Calculated properties

InGaZnO₄ in the amorphous state, O atom (bonded to 2 In, 1 Ga and 1 Zn; 2.50 Å from the defect) at an O vacancy holding one H (charge -1; as H on metal; the missing O was bonded to 2 In, 1 Ga and 1 Zn; nearest metals In at 2.1 Å, Ga at 2.1 Å, Zn at 2.2 Å, In at 2.3 Å and Zn at 3.3 Å) by r2SCAN (remark: such values missed their lab check; a learned potential made the glass; it may ionize in a larger cell; metals trap two of the electrons, and in HSE06 such forms are almost never as stable as charge +1; the sign means little, as η is near 1) -> quadrupole coupling C_Q of ¹⁷O 1.51 MHz, field-gradient asymmetry η 0.98
amorphous HfO₂ film surface with an areal OH density of 6.7/nm², MoO2Br2 adsorbed, 1.19 nm² supercell, gas pressure 10 Pa by transition-state theory on HSE06-D3(BJ)//r²SCAN+rVV10 (remark: not checked against measurements; one patch of a glass that a learned potential made) -> log10 of the equilibrium fractional coverage by the intact molecule, ignoring reactions (250 °C) 0.0